Calculated properties

MS-B86bl gives orthorhombic InAl4SbAs4 [Imm2, No. 44] an orientationally averaged effective hole mass (harmonic average) of 0.228 m_e.
r²SCAN+rVV10 predicts that monoclinic WOBr3 [C2/m, No. 12] ([100] axis strained uniaxially by -2%) has a D(E) averaged from about 0.2 eV below to about 0.2 eV above EF of 0.862 states/eV per atom.